1. ScBiSb2Se6, neutral Se vacancy (site 6 of 6) in a sheet, 20-atom cell: HSEsol (remark: doubtful) ionisation energy 5.29 eV
2. SnGeTe2 [Cm], (010) surface, 6.4 Å film: HSE06 ionisation energy 4.75 eV
3. Ga₃InN₂Sb₂ [Cm, #8], (010) surface, thickness t = 7.6 Å: HSE06 ionisation energy 5.20 eV
4. BeGeN₂ [I-42d, #122], (110) surface, thickness t = 5.9 Å: r2SCAN ionisation energy 6.19 eV
5. Mg2Cr2O7, (110) film, about 15 Å thick (on the ordered crystal's own axes), with S for the outermost O: r2SCAN ionisation energy 5.99 eV
6. CdMgO₂ [Pmmn, #59], (010) surface, thickness t = 9.0 Å: HSE06 ionisation energy 5.73 eV
7. In₄TeSe₂S, ultrathin sheet: r2SCAN ionisation energy 6.11 eV
8. Sc₂CF₂ [R-3m, #166], ultrathin sheet, thickness of 3 layers: vdW-DF3-opt1 ionisation energy 5.27 eV
9. Ca2PbI6 [P-31m], sheet, 1 layer: r2SCAN ionisation energy 6.79 eV
10. BeZn2Se2Te [P3m1], (11-20) surface, 9.9 Å film: HSE06 ionisation energy 6.11 eV
11. Zn2Ge3O8 [C2/m], (100) surface, 4.8 Å film: PBEsol ionisation energy 6.53 eV
12. Sn₂Se₃ [Pnma, #62], (010) surface, thickness t = 4.0 Å: LDA ionisation energy 5.91 eV